Simulation summary

When the (112̄0) surface plane of Ga₃AlPSb₃ (space group P3m1) (10.5 Å thick layer) is calculated with r²SCAN+SOC, the ionization energy is 4.86 eV.